Computed values

formula, case, method, remark, result
near-interface H interstitial at coherently strained Al0.25Ga0.75N on GaN(0001), "5.0 Å into the Al0.25Ga0.75N from interface 1, the Ga face, (0001), of GaN against Al0.25Ga0.75N, bonded to 1 Ga + 1 N at charge +1, bonded to 1 Al + 2 Ga at charge -1", HISS, one site in one model; the same calculation in HSE06 missed its lab check, effective correlation energy U_eff at charge state 0 -1.91 eV
substitutional nitrogen impurity (N_O) in an amorphous oxide of Ga and Zn in the atomic ratio 1:1, "O site with Ga–O = 1.83 Å and Zn–O = 1.97, 2.07, 2.31 Å before defect formation", r2SCAN meta-GGA, "a learned potential made the glass; not checked against measurements, and a related check on crystals missed; a single hole may be bound too weakly; one site in one model", effective Hubbard correlation energy U of the defect 0.57 eV
"self-trapped holes (peroxide, charge state +2) in amorphous Ga-Zn-O (Ga:Zn = 5:1)", "on atoms within a few Å of an O site at the top of the valence band, originally bonded to Zn at 1.89 Å, Ga at 1.90 Å, Zn at 1.95 Å", HSE06 hybrid DFT, "a learned potential made the glass; not checked against measurements, and a related check on crystals missed; a single hole may be bound too weakly; one site in one model", effective Hubbard correlation energy U of the defect -0.67 eV
O2 molecule at an interstitial site in amorphous InGaZnO with an In:Ga:Zn ratio of 2:1:1, "adjacent to a void, where the charge 0 state is a triplet O2 molecule with one O bound to Zn (2.49 Å) and one bound to no metal", r2SCAN meta-GGA, "a learned potential made the glass; not checked against measurements, and a related check on crystals missed; one site in one model; in a larger cell the conduction band may take its electrons; includes a lasting rearrangement of the glass", effective Hubbard correlation energy U of the defect -0.34 eV
O at an interstitial site in amorphous In-Ga oxide (In:Ga = 2:1 at. ratio), "at a site where it rests at charge 0 as a peroxide ion, with O bonded to Ga at 1.98 Å, In at 2.30 Å, In at 2.32 Å, and O bonded to Ga at 2.13 Å, In at 2.13 Å", HSE06 (relaxed in HSE06), "a learned potential made the glass; not checked against measurements, and a related check on crystals missed; one site in one model", effective Hubbard correlation energy U of the defect -0.96 eV
N_O defect in amorphous Ga2O3, "O site, d(Ga–O) = 1.82, 1.84, 1.89 Å in the defect-free cell", DD-PBE0, "a learned potential made the glass; not checked against measurements, and a related check on crystals missed; a single hole may be bound too weakly; one site in one model", effective Hubbard correlation energy U of the defect -0.38 eV
"self-trapped holes (peroxide, charge state +2) in amorphous In-Ga-O (In:Ga = 3:1)", "within a few Å of a VBM O site, initial bonds: O–In 2.03 Å, O–In 2.05 Å, O–In 2.21 Å", DD-PBE0, "a learned potential made the glass; not checked against measurements, and a related check on crystals missed; a single hole may be bound too weakly; one site in one model; a lower form of another sort isn't counted", effective Hubbard correlation energy U of the defect -0.93 eV
N_O in amorphous In-Ga-Zn-O (In:Ga:Zn = 1:4:1), "at an O site with original bond lengths of 1.85, 1.90 and 2.13 Å (Ga–O) and 2.20 Å (Zn–O)", HSE06 (relaxed in HSE06), "a learned potential made the glass; not checked against measurements, and a related check on crystals missed; one site in one model; includes a lasting rearrangement of the glass", effective Hubbard correlation energy U of the defect -0.55 eV
N_O defect in amorphous InGaZnO4, "parent site O, CN = 3: Ga (1.82 Å), Zn (2.01 Å), In (2.11 Å)", DD-PBE0, "a learned potential made the glass; not checked against measurements, and a related check on crystals missed; a single hole may be bound too weakly; one site in one model", effective Hubbard correlation energy U of the defect -0.54 eV
H interstitial near the Si(001) interface with Si3N4, "within amorphous Si3N4, 4.3 Å off interface 2, attached to 1 N in charge state q = +1, to 1 Si in charge state q = -1", r2SCAN meta-GGA, one site in one model; the same calculation in HSE06 missed its lab check, effective correlation energy U_eff at charge state 0 -3.22 eV
H interstitial near the Ge(001) interface with GeO2, "z = 3.7 Å into a-GeO2 (z = 0 at interface 1), nearest bonded atoms 1 O at q = +1 and 1 O at q = -1", HSE06 hybrid DFT, "one site in one model; the H stays a proton, with its electrons on the stack's own atoms; this method missed its lab check", effective correlation energy U_eff at charge state 0 0.11 eV
O2 molecule at an interstitial site in amorphous InGaZnO with an In:Ga:Zn ratio of 1:2:1, "void-adjacent site where it sits as triplet O2 in charge state 0, neither O bonded to a metal", HSE06 (relaxed in HSE06), "a learned potential made the glass; not checked against measurements, and a related check on crystals missed; one site in one model; includes a lasting rearrangement of the glass", effective Hubbard correlation energy U of the defect -0.20 eV
Si dangling bond (backed by three N) near the interface of SiO2 on Si3N4, 2.0 angstroms inside the Si3N4 (amorphous) from interface 1, HSE06 hybrid DFT, one site in one model; this method missed its lab check, effective correlation energy U_eff at charge state 0 1.67 eV
interstitial H defect in the near-interface region of model 2 of the SiO2/Si(001) stack, "0.1 Å into Si, measured from interface 2, 2 Si bonds (q = +1), 1 Si bonds (q = -1)", HISS, one site in one model; the same calculation in HSE06 missed its lab check, effective correlation energy U_eff at charge state 0 0.78 eV
interstitial O2 molecule in a-GaZnO with Ga:Zn = 2:1, "void-adjacent site where it sits as triplet O2 in charge state 0, neither O bonded to a metal", HSE06 hybrid DFT, "a learned potential made the glass; not checked against measurements, and a related check on crystals missed; one site in one model", effective Hubbard correlation energy U of the defect 0.41 eV
O interstitial near the amorphous HfO2/amorphous InGaZnO4 interface, "0.5 Å into the amorphous HfO2 from interface 1, bonded to 1 Hf + 1 O + 1 Zn at charge 0, bonded to 1 Hf + 1 In + 1 Zn at charge -2", TASK, one site in one model; includes a wider rearrangement of the stack; not converged with the cell's size; its depth differs with its charge; the same calculation in HSE06 missed its lab check, effective correlation energy U_eff at charge state -1 -0.62 eV
O at an interstitial site in amorphous In-Zn oxide (In:Zn = 1:1 at. ratio), "at a site where it rests at charge 0 as a peroxide ion, with O bonded to Zn at 1.98 Å, Zn at 2.10 Å, In at 2.62 Å, and O bonded to Zn at 2.03 Å, In at 2.11 Å", HISS, "a learned potential made the glass; not checked against measurements, and a related check on crystals missed; a single hole may be bound too weakly; one site in one model", effective Hubbard correlation energy U of the defect -1.62 eV
V_C near the interface of 4H-SiC with SiO2 on both polar c-plane faces, "3.1 Å into 4H-SiC from interface 2 (C face, (000-1), 4H-SiC/SiO2), site bonded to 4 Si", HSE06 hybrid DFT, one site in one model; the carrier is trapped on other atoms nearby; this method missed its lab check, effective correlation energy U_eff at charge state +1 0.24 eV; effective correlation energy U_eff at charge state 0 1.02 eV; effective correlation energy U_eff at charge state -1 0.21 eV
O dangling bond backed by one Hf near the amorphous HfO2/monolayer WS2 interface, 2.0 angstroms inside the HfO2 (amorphous) from interface 1, HSE06+D3(BJ), one site in one model; this method missed its lab check, effective correlation energy U_eff at charge state 0 -0.07 eV
O at an interstitial site in amorphous In-Ga oxide (In:Ga = 1:1 at. ratio), "site geometry at q = 0: peroxide, O(1)–Ga 1.92 Å, O(1)–In 2.27 Å, O(2)–Ga 1.91, 2.05 Å", HSE06 hybrid DFT, "a learned potential made the glass; not checked against measurements, and a related check on crystals missed; a single hole may be bound too weakly; one site in one model", effective Hubbard correlation energy U of the defect -0.92 eV
peroxide defect formed by hole self-trapping (charge state +2) in amorphous In-Ga-Zn-O (In:Ga:Zn = 1:1:4), "on atoms within a few Å of an O site at the VBM, initial O–Zn bond lengths 1.90, 2.00, 2.04 and 2.05 Å", HSE06 (relaxed in HSE06), "a learned potential made the glass; not checked against measurements, and a related check on crystals missed; one site in one model; includes a lasting rearrangement of the glass", effective Hubbard correlation energy U of the defect -0.81 eV
self-trapped holes (a peroxide at charge +2) in amorphous In-Ga-Zn oxide (In:Ga:Zn = 4:2:3), "on atoms within a few Å of an O site at the top of the valence band, originally bonded to Zn at 1.91 Å, In at 2.11 Å, In at 2.12 Å", r2SCAN meta-GGA, "a learned potential made the glass; not checked against measurements, and a related check on crystals missed; a single hole may be bound too weakly; one site in one model; the holes would rather be in the valence band", effective Hubbard correlation energy U of the defect 0.16 eV
N on O's site in amorphous In2O3, "at an O site originally bonded to In at 2.12 Å, In at 2.12 Å, In at 2.18 Å, In at 2.25 Å", HSE06 hybrid DFT, "a learned potential made the glass; not checked against measurements, and a related check on crystals missed; a single hole may be bound too weakly; one site in one model", effective Hubbard correlation energy U of the defect -0.78 eV
an O vacancy near the interface of amorphous Al2O3 on amorphous InGa3Zn2O8, "0.4 Å into the amorphous Al2O3 from interface 2, at a site bonded to 2 Al + 1 Ga + 1 In", r2SCAN meta-GGA, one site in one model; a nearby site is lower; a lower state of another sort isn't counted; includes a wider rearrangement of the stack; not converged with the cell's size; a lower structure may be missing; the same calculation in HSE06 missed its lab check, effective correlation energy U_eff at charge state +1 -1.43 eV
self-trapped holes (a peroxide at charge +2) in amorphous In-Ga-Zn oxide (In:Ga:Zn = 1:1:2), "on atoms within a few Å of an O site at the top of the valence band, originally bonded to Zn at 1.93 Å, Zn at 1.97 Å, Zn at 1.98 Å, Zn at 2.04 Å", DD-PBE0, "a learned potential made the glass; not checked against measurements, and a related check on crystals missed; a single hole may be bound too weakly; one site in one model", effective Hubbard correlation energy U of the defect -1.14 eV
interstitial H near the interface of HfO2 on Si(001), "3.7 Å into the Si from interface 1, the upper (001) face of Si against HfO2, bonded to 2 Si at charge +1, bonded to 1 Si at charge -1", HSE06 hybrid DFT, one site in one model; its depth differs with its charge; this method missed its lab check, effective correlation energy U_eff at charge state 0 -0.03 eV
H interstitial near the interface between HfO2/SiO2 and Si0.5Ge0.5(001) strained to Si, "0.3 Å into the Si0.5Ge0.5 from interface 1, the upper (001) face of Si0.5Ge0.5 against SiO2, bonded to 1 Ge + 1 Si at charge +1, bonded to 1 Si at charge -1", HISS, one site in one model; a lower state of another sort isn't counted; the same calculation in HSE06 missed its lab check, effective correlation energy U_eff at charge state 0 -0.15 eV
O dangling bond backed by one Al near the amorphous Al2O3/monolayer MoS2 interface, 0.3 angstroms inside the Al2O3 (amorphous) from interface 2, TASK, one site in one model; a nearby site is lower; a lower state of another sort isn't counted; includes a wider rearrangement of the stack; the carrier is trapped on other atoms nearby; not converged with the cell's size; the same calculation in HSE06 missed its lab check, effective correlation energy U_eff at charge state 0 -0.58 eV
interstitial H near the interface of SiO2 on the polar faces of Al0.25Ga0.75N, "4.8 Å into the Al0.25Ga0.75N from interface 2, the N face, (000-1), of Al0.25Ga0.75N against SiO2, bonded to 1 N at charge +1, bonded to 2 Al + 1 Ga at charge -1", HSE06 hybrid DFT, one site in one model; this method missed its lab check, effective correlation energy U_eff at charge state 0 -2.11 eV
an N vacancy near the interface of Si4O5N2 on Si(001), "3.4 Å into the amorphous Si4O5N2 from interface 1, at a site bonded to 3 Si", HSE06 hybrid DFT, one site in one model; the defect moves or rebonds away from this site; includes a wider rearrangement of the stack; this method missed its lab check, effective correlation energy U_eff at charge state 0 0.07 eV
interstitial O2 molecule in a-InZnO with In:Zn = 5:1, "void-adjacent site where it sits as triplet O2 in charge state 0, neither O bonded to a metal", DD-PBE0, "a learned potential made the glass; not checked against measurements, and a related check on crystals missed; one site in one model; includes a lasting rearrangement of the glass", effective Hubbard correlation energy U of the defect 0.10 eV
an O vacancy near the interface of Al2O3 on GaN(0001), "3.8 Å into the amorphous Al2O3 from interface 2, the N face, (000-1), of GaN against Al2O3, at a site bonded to 4 Al", TASK, one site in one model; not converged with the cell's size; a lower structure may be missing; the same calculation in HSE06 missed its lab check, effective correlation energy U_eff at charge state +1 -0.71 eV